PtAl [P213], free-standing 1.72 nm thick (110) film, film of 30 atomic layers, two Al-terminated surfaces cut 0.65 Å above the underlying Al/Pt layer, conduction along [001] at 300 K, site-projected using atomic spheres by DFT (r2SCAN) => G_layer/G_total (ballistic, layer 25 from the top, Al) 0.7 %, layer-resolved ballistic conductance fraction (layer 26 from the top, mixed Al–Pt plane) 5.3 %, G_layer/G_total (ballistic, layer 27 from the top, Pt) 4.7 %, G_layer/G_total (ballistic, layer 28 from the top, Pt) 6.5 %, layer-resolved ballistic conductance fraction (layer 29 from the top, mixed Al–Pt plane) 7.3 %, G_layer/G_total (ballistic, layer 30 from the top, Al) 1.5 %
NiSi2 [Fm-3m], free-standing 3.11 nm thick (111) film, 30 atomic layers, both faces Si-terminated and cut 0.78 Å above the next Ni layer, 300 K, current along [10-1], by projection on atomic spheres by DFT (r2SCAN) => G_layer/G_total (ballistic, layer 7 from the top, Si) 1.8 %, G_layer/G_total (ballistic, layer 8 from the top, Ni) 6.7 %, G_layer/G_total (ballistic, layer 9 from the top, Si) 2.0 %, G_layer/G_total (ballistic, layer 10 from the top, Si) 1.9 %, G_layer/G_total (ballistic, layer 11 from the top, Ni) 6.6 %, G_layer/G_total (ballistic, layer 12 from the top, Si) 1.9 %
ruthenium aluminide [Pm-3m], free-standing 1.04 nm thick (100) film, 7-atomic-layer slab, Al termination on both surfaces, ordered N overlayer adsorbed on the upper one at a coverage of 5.6 atoms/nm², 300 K, current ∥ [010], atomic-sphere projection by DFT (r2SCAN) => G_ads/G_total (ballistic, adsorbed N) 1.9 %, G_layer/G_total (ballistic, layer 1 from the top, Al) 0.7 %, G_layer/G_total (ballistic, layer 2 from the top, Ru) 22.7 %, G_layer/G_total (ballistic, layer 3 from the top, Al) 1.4 %, G_layer/G_total (ballistic, layer 4 from the top, Ru) 44.8 %, G_layer/G_total (ballistic, layer 5 from the top, Al) 1.4 %
molybdenum disilicide [I4/mmm], free-standing 1.81 nm thick (110) film, slab of 8 atomic layers, ordered O adlayer (5.6 atoms/nm²) on the top surface, 300 K, transport along [1-1-1], projected onto atomic spheres by DFT (r2SCAN) => G_ads/G_total (ballistic, adsorbed O) 2.4 %, layer-resolved ballistic conductance fraction (layer 1 from the top, mixed Mo–Si plane) 22.2 %, layer-resolved ballistic conductance fraction (layer 2 from the top, mixed Mo–Si plane) 7.1 %, layer-resolved ballistic conductance fraction (layer 3 from the top, mixed Mo–Si plane) 5.3 %, layer-resolved ballistic conductance fraction (layer 4 from the top, mixed Mo–Si plane) 5.4 %, layer-resolved ballistic conductance fraction (layer 5 from the top, mixed Mo–Si plane) 5.5 %
Al3Sc [Pm-3m], free-standing 4.01 nm thick (111) film, 17 atomic layers, 300 K, current along [10-1], by projection on atomic spheres by DFT (r2SCAN) => layer-resolved ballistic conductance fraction (layer 7 from the top, mixed Al–Sc plane) 6.0 %, layer-resolved ballistic conductance fraction (layer 8 from the top, mixed Al–Sc plane) 6.4 %, layer-resolved ballistic conductance fraction (layer 9 from the top, mixed Al–Sc plane) 6.5 %
nickel monosilicide [Pnma], free-standing 0.77 nm thick (100) film, 12 atomic layers thick, terminated on each side by Si 0.87 Å above the next Ni plane before relaxation, ordered top-side Cl adsorption at 5.4×10¹⁴ atoms/cm², [010] transport at 300 K, resolved by projection onto atom-centered spheres by DFT (r2SCAN) => G_layer/G_total (ballistic, layer 12 from the top, Si) 4.3 %
Co [P63/mmc], free-standing 1.78 nm thick (0001) film, 9 atomic layers, 300 K, current along [11-20], by projection on atomic spheres by DFT-PBEsol => fraction of the ballistic conductance carried by layer 1 from the top 12.6 %, fraction of the ballistic conductance carried by layer 2 from the top 9.5 %, fraction of the ballistic conductance carried by layer 3 from the top 12.2 %, fraction of the ballistic conductance carried by layer 4 from the top 10.1 %, fraction of the ballistic conductance carried by layer 5 from the top 11.2 %
molybdenum phosphide [P-6m2], free-standing 1.12 nm thick (10-10) film, asymmetric slab of 8 atomic layers, ordered N adlayer of 9.7 atoms/nm² on the P-terminated top surface, T = 300 K, transport along [0001], projected onto atomic spheres by DFT (r2SCAN) (remark: the adsorbed layer is unstable against desorbing as molecules) => G_ads/G_total (ballistic, adsorbed N) 7.5 %, G_layer/G_total (ballistic, layer 1 from the top, P) 7.9 %, G_layer/G_total (ballistic, layer 2 from the top, Mo) 22.8 %, G_layer/G_total (ballistic, layer 3 from the top, P) 1.3 %, G_layer/G_total (ballistic, layer 4 from the top, Mo) 19.1 %, G_layer/G_total (ballistic, layer 5 from the top, P) 1.1 %
NiAl [Pm-3m], free-standing 0.74 nm thick (111) film, 9 atomic layers, both faces Al-terminated, with 7.1 O atoms/nm² adsorbed in an ordered layer on the top face, 300 K, current along [10-1], by projection on atomic spheres by DFT (r2SCAN) => G_ads/G_total (ballistic, adsorbed O) 2.7 %, G_layer/G_total (ballistic, layer 1 from the top, Al) 2.3 %, G_layer/G_total (ballistic, layer 2 from the top, Ni) 18.2 %, G_layer/G_total (ballistic, layer 3 from the top, Al) 1.7 %, G_layer/G_total (ballistic, layer 4 from the top, Ni) 22.0 %, G_layer/G_total (ballistic, layer 5 from the top, Al) 2.1 %
copper [Fm-3m], free-standing 1.07 nm thick (100) film, slab of 6 atomic layers, ordered H adlayer (7.8 atoms/nm²) on the top surface, 300 K, transport along [011], projected onto atomic spheres by DFT (r2SCAN) => fraction of the ballistic conductance carried by layer 6 from the top 15.4 %
cobalt monosilicide [P213], free-standing 1.75 nm thick (100) film, thickness 32 atomic layers, Co and Si outermost on each face, cut 1.32 Å above the subsurface Co/Si layer, 300 K, current flow in the less conducting <100> direction of the film plane, resolved by atomic-sphere projection by DFT (r2SCAN) (remark: magnetic here, unlike the bulk, perhaps spuriously; functionals differ widely on its moments) => G_layer/G_total (ballistic, layer 19 from the top, Co) 4.9 %, G_layer/G_total (ballistic, layer 20 from the top, Si) 0.3 %, G_layer/G_total (ballistic, layer 21 from the top, Si) 0.4 %, G_layer/G_total (ballistic, layer 22 from the top, Co) 6.4 %, G_layer/G_total (ballistic, layer 23 from the top, Co) 8.5 %, G_layer/G_total (ballistic, layer 24 from the top, Si) 0.5 %
tungsten carbide [P-6m2], free-standing 4.97 nm thick (0001) film, 35 atomic layers, W-terminated on both sides, T = 300 K, transport along [11-20], projected onto atomic spheres by DFT (r2SCAN) => G_layer/G_total (ballistic, layer 7 from the top, W) 3.7 %, G_layer/G_total (ballistic, layer 8 from the top, C) 0.7 %, G_layer/G_total (ballistic, layer 9 from the top, W) 3.9 %, G_layer/G_total (ballistic, layer 10 from the top, C) 0.8 %, G_layer/G_total (ballistic, layer 11 from the top, W) 4.1 %, G_layer/G_total (ballistic, layer 12 from the top, C) 0.9 %
CoSi2 [Fm-3m], free-standing 1.74 nm thick (111) film, 17 atomic layers, both faces Si-terminated and cut 1.53 Å above the next Si layer, 300 K, current along [10-1], by projection on atomic spheres by DFT (r2SCAN) => G_layer/G_total (ballistic, layer 7 from the top, Si) 2.0 %, G_layer/G_total (ballistic, layer 8 from the top, Si) 1.9 %, G_layer/G_total (ballistic, layer 9 from the top, Co) 15.6 %
TaP [I41md], free-standing 0.65 nm thick (112) film, 6 atomic layers, unlike faces with the top one Ta-terminated, 300 K, current along [1-10], by projection on atomic spheres by DFT (r2SCAN) (remark: magnetic here, unlike the bulk, perhaps spuriously; functionals differ widely on its moments) => G_layer/G_total (ballistic, layer 1 from the top, Ta) 43.2 %, G_layer/G_total (ballistic, layer 2 from the top, P) 3.8 %, G_layer/G_total (ballistic, layer 3 from the top, Ta) 18.9 %, G_layer/G_total (ballistic, layer 4 from the top, P) 1.6 %, G_layer/G_total (ballistic, layer 5 from the top, Ta) 29.8 %, G_layer/G_total (ballistic, layer 6 from the top, P) 2.8 %
titanium nitride [Fm-3m], free-standing 1.83 nm thick (111) film, 15 atomic layers, Ti-terminated on both sides, T = 300 K, transport along [10-1], projected onto atomic spheres by DFT (r2SCAN) (remark: magnetic here, unlike the bulk, perhaps spuriously) => G_layer/G_total (ballistic, layer 7 from the top, Ti) 12.0 %, G_layer/G_total (ballistic, layer 8 from the top, N) 1.7 %
iridium [Fm-3m], free-standing 0.65 nm diameter [100] nanowire, 9-atom repeat unit, axial transport at 300 K, atomic-sphere projection by DFT (r2SCAN) (remark: magnetic here, unlike the bulk, perhaps spuriously; functionals differ widely on its moments; its moments gain little, and may vanish with more k-points; a lower magnetic state may have been missed) => ballistic conductance fraction at undercoordinated sites 93.0 %
titanium disilicide [Cmcm], free-standing 0.46 nm thick (110) film, [001] transport at 300 K, 8-atomic-layer slab with two Si-terminated surfaces, each cleaved 0.40 Å above the underlying Si layer, from projections onto atom-centered spheres by DFT (r2SCAN) => G_layer/G_total (ballistic, layer 1 from the top, Si) 5.7 %, G_layer/G_total (ballistic, layer 2 from the top, Si) 4.7 %, G_layer/G_total (ballistic, layer 3 from the top, Si) 7.2 %, G_layer/G_total (ballistic, layer 4 from the top, Ti) 32.5 %
gold [Fm-3m], free-standing 0.73 nm diameter [110] nanowire, 7-atom repeat unit, axial transport at 300 K, atomic-sphere projection by DFT (r2SCAN) => ballistic conductance fraction at undercoordinated sites 86.0 %
tantalum arsenide [I41md], free-standing 1.8 nm thick (112) film, 16 atomic planes, asymmetric terminations, upper face ending in Ta, 300 K, conduction in the [1-10] direction, site-projected within atomic spheres by DFT (r2SCAN) (remark: magnetic here, unlike the bulk, perhaps spuriously; functionals differ widely on its moments; very sensitive to the Fermi level) => G_layer/G_total (ballistic, layer 1 from the top, Ta) 30.7 %, G_layer/G_total (ballistic, layer 2 from the top, As) 2.8 %, G_layer/G_total (ballistic, layer 3 from the top, Ta) 13.1 %, G_layer/G_total (ballistic, layer 4 from the top, As) 2.1 %, G_layer/G_total (ballistic, layer 5 from the top, Ta) 8.5 %, G_layer/G_total (ballistic, layer 6 from the top, As) 1.3 %
tantalum nitride [P-6m2], free-standing 0.62 nm diameter [0001] nanowire, longitudinal transport at 300 K, one 8-atom Ta4N4 unit per period, from projections onto atom-centered spheres by DFT (r2SCAN) (remark: partly reconstructed from the ideal cut; magnetic here, unlike the bulk, perhaps spuriously) => ballistic conductance fraction at undercoordinated sites 69.0 %
rhodium [Fm-3m], free-standing 1.14 nm thick (100) film, slab of 6 atomic layers, ordered N adlayer (6.9 atoms/nm²) on the top surface, 300 K, transport along [011], projected onto atomic spheres by DFT (r2SCAN) => G_ads/G_total (ballistic, adsorbed N) 1.2 %, fraction of the ballistic conductance carried by layer 1 from the top 13.3 %, fraction of the ballistic conductance carried by layer 2 from the top 18.7 %, fraction of the ballistic conductance carried by layer 3 from the top 16.8 %, fraction of the ballistic conductance carried by layer 4 from the top 13.9 %, fraction of the ballistic conductance carried by layer 5 from the top 17.4 %
Nb [Im-3m], free-standing 1.16 nm thick (100) film, 7 atomic layers, 300 K, current along [001], by projection on atomic spheres by DFT (r2SCAN) => fraction of the ballistic conductance carried by layer 1 from the top 15.6 %, fraction of the ballistic conductance carried by layer 2 from the top 11.2 %, fraction of the ballistic conductance carried by layer 3 from the top 13.5 %, fraction of the ballistic conductance carried by layer 4 from the top 19.6 %
molybdenum [Im-3m], free-standing 0.67 nm thick (110) film, slab of 3 atomic layers, ordered N adlayer (7.1 atoms/nm²) on the top surface, 300 K, transport along [1-1-1], projected onto atomic spheres by DFT (r2SCAN) => G_ads/G_total (ballistic, adsorbed N) 2.1 %, fraction of the ballistic conductance carried by layer 1 from the top 31.8 %, fraction of the ballistic conductance carried by layer 2 from the top 22.8 %, fraction of the ballistic conductance carried by layer 3 from the top 43.3 %
IrAl [Pm-3m], free-standing 1.82 nm thick (111) film, 21 atomic layers, Al-terminated on both sides, T = 300 K, transport along [10-1], projected onto atomic spheres by DFT (r2SCAN) => G_layer/G_total (ballistic, layer 7 from the top, Al) 0.5 %, G_layer/G_total (ballistic, layer 8 from the top, Ir) 6.9 %, G_layer/G_total (ballistic, layer 9 from the top, Al) 0.3 %, G_layer/G_total (ballistic, layer 10 from the top, Ir) 5.9 %, G_layer/G_total (ballistic, layer 11 from the top, Al) 0.3 %